CGeSi6Sn4 (No. 5) (-1.2% biaxial strain parallel to (001)) was studied in DFT-PBEsol, where its density of states within about 0.4 eV of the Fermi energy equals 0.162 states/eV per atom, its total energy per atom referenced to zero strain equals 2.473 meV per atom and its mean in-plane stress (negative in compression) equals -1.469 GPa.
In3Pt2 (No. 12) was studied in DFT (r2SCAN), where its density of states within about 0.4 eV of the Fermi energy equals 0.225 states/eV per atom and its Γ-point frequency of the computational cell's topmost phonon branch equals 187.4 cm⁻¹.
Within DFT (LDA), La4O3Se (No. 221) is found to have a density of states within about 0.4 eV of the Fermi energy of 0.499 states/eV per atom, a shear modulus (VRH average) of 60.88 GPa, a Young's modulus (Voigt–Reuss–Hill average) of 155.7 GPa, a Γ-point frequency of the computational cell's topmost phonon branch of 325.1 cm⁻¹, an enthalpy of mixing ΔH_mix from the Fm-3m end members LaSe and LaO of 371.6 meV per atom and a Poisson's ratio (Voigt–Reuss–Hill average) of 0.279.
Within AM05, SnGe7C4 (P3m1) (+1% uniaxial strain along [11-20]) is found to have a density of states within about 0.4 eV of the Fermi energy of 0.144 states/eV per atom.
Within DFT (LDA), PdPtSb2 (P-3m1) is found to have a density of states within about 0.4 eV of the Fermi energy of 0.481 states/eV per atom.
CrN (P63mc) was studied in DFT-PBEsol, where its density of states within about 0.4 eV of the Fermi energy equals 0.629 states/eV per atom.
Within LDA+SOC, La2CuO4 (Cmce) is found to have a density of states within about 0.4 eV of the Fermi energy of 0.157 states/eV per atom.
Within HSEsol, InLa2Rh4Zn5 (No. 65) is found to have a density of states within about 0.4 eV of the Fermi energy of 0.395 states/eV per atom.
Within DFT (r2SCAN), Sb3Sr (No. 12) is found to have a density of states within about 0.4 eV of the Fermi energy of 0.151 states/eV per atom.
Ag4La (No. 139) was studied in vdW-DF-C09, where its density of states within about 0.4 eV of the Fermi energy equals 0.426 states/eV per atom.
CrNi3P3Pd2 (No. 38) was studied in TPSS, where its density of states within about 0.4 eV of the Fermi energy equals 0.443 states/eV per atom, its DOS spin polarization near E_F equals -2.50 % and its highest spin moment of any atom equals 2.035 μB.
Au4RhRu3 (No. 21) was studied in PBEsol+SOC, where its density of states within about 0.4 eV of the Fermi energy equals 1.185 states/eV per atom and its enthalpy of mixing ΔH_mix from the I41/amd end members RhAu and RuAu equals 6.384 meV per atom.
Within optB86b-vdW, Li2HfZn3 (P4/mmm) is found to have a density of states within about 0.4 eV of the Fermi energy of 0.503 states/eV per atom.
Within DFT-PBEsol, TiSe2 (Pbcn) (-1.6% biaxial strain in the (001) plane) (remark: doubtful) is found to have a density of states within about 0.4 eV of the Fermi energy of 0.392 states/eV per atom.
La4NiPt3Si4 (No. 5) was studied in r2SCAN+rVV10+SOC, where its density of states within about 0.4 eV of the Fermi energy equals 0.640 states/eV per atom.
Within DFT (r2SCAN), CGe6Si (No. 6) is found to have a density of states within about 0.4 eV of the Fermi energy of 0.121 states/eV per atom.
Within hybrid DFT (HSE06), AlCaDyIr2 (No. 5) is found to have a density of states within about 0.4 eV of the Fermi energy of 0.363 states/eV per atom, a DOS spin polarization near E_F of -1.97 % and a highest spin moment of any atom of 5.059 μB.
Ta4V3 (P6/mmm) was studied in TPSS, where its density of states within about 0.4 eV of the Fermi energy equals 1.039 states/eV per atom.
Within MS-B86bl, Ba3Ti2Se6 (I4/mmm) (on the lattice of Ba3Ti2S6) (remark: doubtful: the cells may be in different spin or electronic states, so their differences needn't come from the stated change) is found to have a density of states within about 0.4 eV of the Fermi energy of 0.556 states/eV per atom.
Within DFT-PBEsol, ordered Ag2Sn0.25Ge0.75 (No. 1) is found to have a density of states within about 0.4 eV of the Fermi energy of 0.333 states/eV per atom, a Γ-point frequency of the computational cell's topmost phonon branch of 153.0 cm⁻¹ and an enthalpy of mixing ΔH_mix from the C2/m end members Ag2Sn and Ag2Ge of 0.708 meV per atom.
Within BLYP, Ge2HfTaV2 (No. 99) is found to have a density of states within about 0.4 eV of the Fermi energy of 0.485 states/eV per atom.
AlCu2Mg8Zn (No. 89) (uniaxial strain ε = -1% along [001]) was studied in DFT-PBEsol, where its density of states within about 0.4 eV of the Fermi energy equals 0.368 states/eV per atom, its total energy per atom referenced to zero strain equals 0.580 meV per atom and its uniaxial stress (+ tensile, − compressive) equals -0.569 GPa.
Within r2SCAN+D3(BJ)-ATM, Nb5Bi (Cmmm) is found to have a density of states within about 0.4 eV of the Fermi energy of 0.753 states/eV per atom.
Within DFT (r2SCAN), MnPtNi2 (C2/m) is found to have a density of states within about 0.4 eV of the Fermi energy of 0.627 states/eV per atom, a DOS spin polarization near E_F of -22.36 % and a highest spin moment of any atom of 3.804 μB.
V2W (No. 164) was studied in HISS, where its density of states within about 0.4 eV of the Fermi energy equals 0.688 states/eV per atom.
Mo9Ti2V (No. 71) was studied in hybrid DFT (HSE06), where its density of states within about 0.4 eV of the Fermi energy equals 0.560 states/eV per atom, its Γ-point frequency of the computational cell's topmost phonon branch equals 313.9 cm⁻¹ and its enthalpy of mixing ΔH_mix from the Fm-3m end members VMo3 and TiMo3 equals -5.808 meV per atom.
ScIrRhGa (I-4m2) was studied in DFT (r2SCAN), where its density of states within about 0.4 eV of the Fermi energy equals 0.230 states/eV per atom.
Within DFT (r2SCAN), Al2MoRu3 (No. 123) is found to have a density of states within about 0.4 eV of the Fermi energy of 0.585 states/eV per atom and a Γ-point frequency of the computational cell's topmost phonon branch of 361.0 cm⁻¹.
Ca4LaSe6Y (No. 12) was studied in DFT (r2SCAN), where its density of states within about 0.4 eV of the Fermi energy equals 0.265 states/eV per atom, its Γ-point frequency of the computational cell's topmost phonon branch equals 243.5 cm⁻¹ and its enthalpy of mixing ΔH_mix from the P-3m1 end members Ca2LaSe3 and Ca2YSe3 equals 4.621 meV per atom.
Within optB88-vdW, Sc6Bi2SbS3 (C2/m) (+0.8% uniaxial strain along [010]) is found to have a density of states within about 0.4 eV of the Fermi energy of 0.522 states/eV per atom.
Within OFR2, AlAuGaMg4Pt3 (No. 1) is found to have a density of states within about 0.4 eV of the Fermi energy of 0.313 states/eV per atom.
Within DFT-PBEsol, Cd5Se8Sn3 (No. 166) is found to have a density of states within about 0.4 eV of the Fermi energy of 0.152 states/eV per atom, a shear modulus (VRH average) of 26.10 GPa, a Young's modulus (Voigt–Reuss–Hill average) of 69.06 GPa, an elastic stiffness constant C11 of 99.67 GPa, an elastic stiffness constant C12 of 46.73 GPa and an elastic stiffness constant C13 of 50.53 GPa.